DFT results

| Formula | Symmetry | System | Theory | Remark | Result |
|---|---|---|---|---|---|
| SiO2 on (001)-oriented Si0.5Ge0.5 strained to match the silicon lattice | - | Si atom (bonded to 1 H at 1.50 Å and 4 O at 1.68 to 1.76 Å; bonded to the added H; 3.3 Å into the amorphous SiO2 from the interface) at interstitial H (charge -1; 4.5 Å into the amorphous SiO2 from the interface) in a stack | PBEsol ΔSCF on HSE06 geometries | atoms' shifts narrowly missed their lab check; one small model of the interface; the alloy is an ordered stand-in; the frozen core made Si's shifts 12% too large in test molecules | EB(Si 2p, with defect) − EB(Si 2p, same atom without defect) -1.99 eV; Si 2p binding-energy shift excluding final-state screening, vs. the same atom with no defect -1.76 eV; final-state term of ΔEB(Si 2p) relative to the same atom in the defect-free model -0.23 eV |
| Si2N2O | Cmc21 | vacancy of O next to a vacancy of O, charge 0, atom: Si with 3 N at 1.75 to 1.76 Å, 1.4 Å from the defect | r2SCAN ΔSCF | such values missed their lab check; the frozen core may make Si's shifts 10 to 20% too large | Si 2p core-level binding energy shift from the defect-free crystal -0.54 eV; initial-state contribution to the Si 2p core-level shift relative to the perfect crystal 0.03 eV; final-state contribution to the Si 2p core-level shift relative to the perfect crystal -0.57 eV |
| SiO2/Si(110) interface | - | Si atom (bonded to 2 O at 1.64 to 1.68 Å and 2 Si at 2.35 to 2.37 Å; 2.4 Å from the defect's centre; 0.9 Å into the Si from the interface) at a Si vacancy (charge 0; 1.0 Å into the Si from the interface) in a stack | r2SCAN ΔSCF on HSE06 geometries | atoms' shifts narrowly missed their lab check; one small model of the interface; atoms move off their sites; the frozen core made Si's shifts 12% too large in test molecules | Si 2p XPS chemical shift from the mean binding energy inside the defect-free silicon 1.71 eV |
| α-quartz silicon dioxide | - | Sc(Si), charge -1, atom: Si with 4 O at 1.58 to 1.64 Å, 3.2 Å from the defect | PBEsol ΔSCF on r2SCAN geometries | such values missed their lab check; the frozen core may make Si's shifts 10 to 20% too large | Si 2p core-level binding energy shift from the defect-free crystal -1.48 eV |